{"formula": "reaction Mo(acac)3(g) + 7/3 BH3(g) → Mo(s) + 7/3 BH2OC(CH3)(CHC(CH3)(O))(g) + 4/3 C2H4(g) + 2/3 CO2(g) + 5/6 H2(g)", "case": "acac: acetylacetonate", "xc": "RPBE//rev-vdW-DF2", "remark": "this method missed its lab check, putting depositions too far uphill", "reaction energy (electronic) [eV]": -2.90, "ΔrG at 200 °C, pi = 1 bar for every gas [eV]": -4.14, "ΔrG at 300 °C, pi = 1 bar for every gas [eV]": -4.40, "ΔrG at 400 °C, pi = 1 bar for every gas [eV]": -4.66}
{"formula": "β-Si3N4", "sg": "P63/m", "case": "P on N's site, on the N site with 3 Si neighbours at a mean 1.74 Å, net spin 1 μB at charge -1 and 0 μB at charge -2, in a metastable form at charge -2", "xc": "HSE06 + one-dimensional multiphonon theory", "remark": "one charge is never the lowest (negative U); such values missed their lab check badly, and real capture can be far faster", "electron trapping cross-section at 300 K, direct multiphonon mechanism, trap charge -1 before capture [cm²]": 1.8e-19, "electron trapping cross-section at 150 K, direct multiphonon mechanism, trap charge -1 before capture [cm²]": 3.9e-21, "electron trapping cross-section at 450 K, direct multiphonon mechanism, trap charge -1 before capture [cm²]": 1.3e-18, "Cn (300 K, direct multiphonon capture, defect charge q = -1 before capture) [cm³/s]": 2.5e-12, "apparent activation energy for thermally activated electron capture, from σn(T) near 300 K, capture at charge -1 [eV]": 0.14}
{"formula": "wurtzite GaN co-doped with Zn (16.7% of cation sites) and Si (16.7% of cation sites)", "case": "(0001) film, biaxial strain ε = -2%, one quasi-random cation arrangement in a Ga32Zn8Si8N48 cell", "xc": "LDA", "remark": "not checked against measurements", "k_t² [%]": 0.8}
{"formula": "H-covered Si(001)-2×1, strained by −3.0% in its plane", "case": "neutral Pb atom on Si's site, 2.22 nm² cell", "xc": "r²SCAN+rVV10", "change in the cell's outward dipole (with Pb in the top atomic layer, from the slab with Pb in the ninth atomic layer) [e Å]": -0.02, "change in the cell's outward dipole (with Pb in the second atomic layer, from the slab with Pb in the ninth atomic layer) [e Å]": 0.01, "change in the cell's outward dipole (with Pb in the third atomic layer (between the dimer rows), from the slab with Pb in the ninth atomic layer) [e Å]": -0.02, "change in the cell's outward dipole (with Pb in the third atomic layer (under a dimer row), from the slab with Pb in the ninth atomic layer) [e Å]": -0.03, "change in the cell's outward dipole (with Pb in the fourth atomic layer (between the dimer rows), from the slab with Pb in the ninth atomic layer) [e Å]": -0.02, "change in the cell's outward dipole (with Pb in the fourth atomic layer (under a dimer row), from the slab with Pb in the ninth atomic layer) [e Å]": -0.03}
{"formula": "amorphous Al2O3 slab terminated by 7.2 F per nm²", "case": "reaction F* + aniline → NHPh* + HF, 1.11 nm² supercell, gas pressure 10 Pa", "xc": "transition-state theory on optB88-vdW//r²SCAN+rVV10", "remark": "r2SCAN+rVV10 missed its lab check on sticking probabilities; one patch of a glass that a learned potential made; the slab has a lower form", "log10(k_rev/s⁻¹) at 250 °C": 12.0, "log10 γ (γ = reaction probability per collision) at 250 °C": -7.8}
{"formula": "gas-phase reaction Cu(OEt) → Cu(OH) + C2H4", "xc": "transition-state theory on r²SCAN-D4//PBE0-D3(BJ)", "remark": "not checked against measurements", "log10 of the high-pressure-limit unimolecular rate constant k∞ in s⁻¹ at 200 °C": -8.6, "log10 of the high-pressure-limit unimolecular rate constant k∞ in s⁻¹ at 300 °C": -4.8, "log10 of the high-pressure-limit unimolecular rate constant k∞ in s⁻¹ at 400 °C": -2.1}
{"formula": "gaseous As(tBu)", "case": "name: (tert-butyl)arsenic", "xc": "ωB97M-V//ωB97X-D3(BJ)", "ΔE_relax (cation, neutral geometry → rearranged cation geometry) [eV]": -0.59, "energy change of the anion on relaxation from the neutral geometry [eV]": -0.05}
{"formula": "a-In–Ga–Zn–O with cation ratio In:Ga:Zn = 1:1:2", "case": "Ga atom (bonded to 4 O; 2.47 Å from the defect) at interstitial H (charge +1; as a hydroxyl; nearest metals Zn at 2.2 Å, Zn at 2.4 Å, Zn at 2.5 Å, Ga at 2.5 Å and In at 2.7 Å)", "xc": "LAK on r²SCAN geometries", "remark": "such values missed their lab check; a learned potential made the glass; the sign means little, as η is near 1", "⁷¹Ga QCC (C_Q) [MHz]": -4.7}
{"formula": "polar orthorhombic (Pca21) ZrO2 with Ca on 3.12% of the cation sites and compensating vacancies on 1.56% of the O sites", "case": "(001) film, +1% biaxial strain, one Zr31CaO63 SQS, lowest-barrier unconstrained switching path found, 32 f.u.", "xc": "PBEsol", "remark": "not checked against measurements", "switching barrier Eb [meV per formula unit]": 19.2}
{"formula": "interstitial Ga atom in sp²-bonded a-BN", "case": "charge state +1, averaged over cells", "xc": "HSE06 on r²SCAN geometries", "remark": "not checked against measurements; the glass is a bond-switching model; may be too low, as a lower state was found", "migration barrier over 10 Å from the lowest-energy site [eV]": 3.14}
{"formula": "wurtzite ZnO", "sg": "P63mc", "case": "interstitial N, charge +1, spin 1, about Cs symmetry, nucleus: Zn with 4 O at 1.92 to 2.13 Å, 2.85 Å from the atom with the most spin", "xc": "PBEsol on HSE06 geometries", "remark": "the isotropic part lacks core polarization", "isotropic hyperfine coupling constant of ⁶⁷Zn [MHz]": 4.75, "⁶⁷Zn anisotropic hyperfine constant b (A∥ = a + 2b) [MHz]": 1.31}
{"formula": "amorphous InGaZnO4 (cooled at 3 K/ps)", "case": "Zn atom (bonded to 4 O; 3.09 Å from the defect) at interstitial H (charge -1; as H on metal; nearest metals Ga at 1.6 Å, Zn at 2.0 Å, Zn at 2.4 Å, Ga at 3.1 Å and Zn at 3.1 Å)", "xc": "LAK on r²SCAN geometries", "remark": "such values missed their lab check; a learned potential made the glass; usually not the lowest form at this charge", "C_Q (e²qQ/h) of ⁶⁷Zn [MHz]": 23.2}
{"formula": "perovskite-type SrTiO3 in which calcium replaces 5 of the strontium atoms in 8 formula units", "case": "one quasi-random cell, stress-free, space group Pm", "xc": "r²SCAN+rVV10", "remark": "not checked against measurements", "calculated E_gap [eV]": 2.7}
{"formula": "clean (110) surface of tungsten", "case": "inhibitor layer of phenylphosphonic acid (bound by PhPO3H2 → PC6H6O3* + ½ H2), cell footprint 1.48 nm²", "xc": "optB88-vdW//r²SCAN+rVV10", "remark": "r2SCAN+rVV10 missed its lab check on layers' densities and losses", "saturation coverage θ_sat (filled until no sites remain or further molecules gain over 2.0 eV less than the first) [molecules per nm²]": 2.0}
{"formula": "a-In–Ga–Zn–O with cation ratio In:Ga:Zn = 1:3:6", "case": "O atom (neighbours Ga at 1.93 Å (which has 4 O), Zn at 1.96 Å (3 O), Zn at 1.97 Å (4 O), In at 2.25 Å (6 O); 2.26 Å from the defect) at an O vacancy (charge 0; the missing O was bonded to 2 In, 1 Ga and 1 Zn; nearest metals Zn at 1.8 Å, In at 1.8 Å, Ga at 2.3 Å, In at 2.6 Å and Zn at 3.3 Å), broadened by 1 eV, energy scale aligned to the experimental peak of ZnO", "xc": "LAK with a full core hole on r²SCAN geometries", "remark": "not checked against measurements; a learned potential made the glass; it may ionize in a larger cell", "O K-edge σ_abs at peak 1 of 4 [Mb]": 0.88, "O K-edge absorption cross section at the 2nd of 4 peaks [Mb]": 0.87, "O K-edge XAS peak height (absolute cross section, 3rd of 4 peaks) [Mb]": 0.52, "maximum cross-section of the 4th of 4 peaks in the O K-edge absorption spectrum [Mb]": 0.35}
{"formula": "isolated Cu adatom on Cu(100) with 0.25 ML of Zr substituted into the surface layer", "xc": "transition-state theory on PBEsol with r²SCAN+rVV10's prefactor", "remark": "not checked against measurements; the adatom is metastable, as it's lower once it enters or rearranges the surface; the adatom is partly embedded, or the surface buckles under it; the added element's arrangement is assumed; the prefactor is assumed, and may be tenfold off", "atomic exchange rate per path, adatom with surface atom, at 25 °C [s⁻¹]": 16000, "atomic exchange rate per path, adatom with surface atom, at 100 °C [s⁻¹]": 870000, "atomic exchange rate per path, adatom with surface atom, at 250 °C [s⁻¹]": 8.3e+07, "atomic exchange rate per path, adatom with surface atom, at 400 °C [s⁻¹]": 1e+09}
{"formula": "Gd-doped layered hexagonal AlN (16.7% of cation sites, layers held flat)", "case": "on a wurtzite-phase (0001) template at -1% epitaxial strain, single quasirandom Al40Gd8N48 supercell", "xc": "HSE06 on r²SCAN+rVV10 geometries", "remark": "not checked against measurements", "energy relative to the wurtzite film [meV per formula unit]": 486.9}
{"formula": "pristine (111) facet of Au", "case": "ordered monolayer of the carboxylic acid C13H26O2 (R-COOH → RCOO* + ½ H2, R = dodecyl), grafting density 5.49 molecules/nm², 2 per simulation cell", "xc": "optB88-vdW on rev-vdW-DF2 geometries", "remark": "this kind of calculation missed its lab check; such changes were mostly too negative; noisy by about 0.05 eV; without the herringbone reconstruction", "work function difference (coated minus uncoated) [eV]": -0.96}
{"formula": "cyclo[CH(SiCl2)CHCHCHCH] adsorbate on IrSi(011) with Si termination (axes b < a < c)", "xc": "r²SCAN+rVV10//rev-vdW-DF2", "remark": "the same calculation in rev-vdW-DF2 missed its lab check", "E_form using HCl, SiH4, CH4 and H2 gases as references [eV]": 1.51}
{"formula": "gas-phase dissociative ionization e⁻ + Si(iBu)Cl3 → Si(iBu)Cl2 + Cl⁺ + 2 e⁻", "xc": "r²SCAN-D4//ωB97X-D3(BJ)", "remark": "not checked against measurements", "thermodynamic threshold energy at 0 K [eV]": 17.67}
{"formula": "electron-impact cracking of CF2Cl2 gas to CFCl2⁺ + F + 2e⁻", "xc": "PBE0-D3(BJ)//ωB97X-D3(BJ)", "thermodynamic threshold energy at 0 K [eV]": 12.96}
{"formula": "Cl atom elimination from GeCl2(C2H4) upon gas-phase electron capture to leave the GeCl(C2H4)⁻ anion", "xc": "ωB97M-V//ωB97X-D3(BJ)", "remark": "not checked against measurements", "thermodynamic threshold energy at 0 K [eV]": 1.75}
{"formula": "the reaction SiHCl3* → SiCl3* + H* on Co/Si-terminated CoSi(100)", "xc": "harmonic transition-state theory on r²SCAN+rVV10//rev-vdW-DF2", "remark": "the same calculation in rev-vdW-DF2 missed its lab check on barriers; it probably has a faster way to split; an earlier saddle may be higher; the slab's lower magnetic state isn't used; further bonds break past the saddle", "base-10 logarithm of the per-site reverse rate constant in s⁻¹ at 300 °C and unit coverages": 8.5, "log10 of the reactive sticking coefficient at 300 °C": 0.0}
{"formula": "Si(001) surface with a 2×1 surface unit cell and Cl termination", "case": "reaction SiH4(g) + Cl* → H* + SiH3Cl(g) (exchange with a surface group; the two bonds swap partners) at a surface Si atom, cell cross-section 2.36 nm² parallel to the surface", "xc": "rev-vdW-DF2//r²SCAN+rVV10", "remark": "not checked against measurements", "E_ads of the unreacted molecule (negative = bound) [eV]": -0.13, "energy change on going from the separated reactants to the separated products [eV]": 0.01, "ΔE_rxn from the separated reactants to the adsorbed products, prior to desorption [eV]": 0.11}
{"formula": "gaseous PHMe2", "case": "name: dimethylphosphine", "xc": "B2GP-PLYP-D3(BJ)//ωB97X-D3(BJ)", "IP_vert [eV]": 8.93}
{"formula": "gas-phase reaction HfF4 → HfF3 + F", "xc": "PBE0-D3(BJ)", "remark": "not checked against measurements", "reaction enthalpy ΔrH at T = 298 K [kJ mol⁻¹]": 648.9, "ΔS at 298 K and 1 bar [J/(mol K)]": 149}
{"formula": "amorphous In-Zn-O with In:Zn = 2:1", "case": "In atom (bonded to 5 O; to 6 O without the defect; 3.90 Å from the defect) at interstitial H (charge -1; as H on metal; nearest metals In at 1.8 Å, In at 1.9 Å, Zn at 2.9 Å, In at 3.0 Å and Zn at 3.4 Å)", "xc": "r²SCAN", "remark": "such values missed their lab check, which had only other elements; a learned potential made the glass; usually not the lowest form at this charge", "QCC C_Q for In-115 [MHz]": 302, "asymmetry parameter η of the electric field gradient tensor": 0.58}
{"formula": "clean (0001) surface of ruthenium", "case": "reaction SiH3(NiPr2) → SiH3* + NiPr2* (SiH3(NiPr2) = (diisopropylamino)silane), cell footprint 1.01 nm²", "xc": "RPBE//r²SCAN+rVV10", "remark": "not checked against measurements", "reaction energy with the products still adsorbed, referenced to the separated reactants [eV]": -1.13}
{"formula": "gaseous WOCl4(SMe2)⁺", "case": "doublet, in loosely held pieces, cation of: tetrachloro(dimethyl sulfide)oxotungsten", "xc": "ωB97X-D3(BJ)", "remark": "DFT may falsely share the charge between the ion's pieces", "zero point energy (ZPE) [eV]": 2.347}
{"formula": "Sc-doped wurtzite Zn0.67Mg0.33O with Sc on 4.17% of cation sites and charge-compensating vacancies on 2.08% of cation sites", "case": "zero external stress, random alloy modelled by one Zn29Mg16Sc2O48 SQS", "xc": "LDA", "remark": "not checked against measurements", "lattice constant a [Å]": 3.235, "c lattice parameter [Å]": 5.033}
{"formula": "fluorine substituting for oxygen in amorphous gallium zinc oxide with Ga:Zn = 1:5", "case": "on a threefold O site with Zn (1.88, 1.90 Å) and Ga (1.98 Å) neighbors in the defect-free host, Fermi energy at the conduction band edge, with respect to ½F2 and ½O2", "xc": "DD-PBE0", "remark": "a learned potential made the glass; not checked against measurements; one site in one model", "ΔEf (charge +1) [eV]": -0.88, "ΔEf (charge -1) [eV]": 0.11}
{"formula": "O atom elimination from MoO(NH2) upon gas-phase electron capture to leave the Mo(NH2)⁻ anion", "xc": "PBE0-D3(BJ)//ωB97X-D3(BJ)", "remark": "not checked against measurements", "thermodynamic threshold energy at 0 K [eV]": 5.92}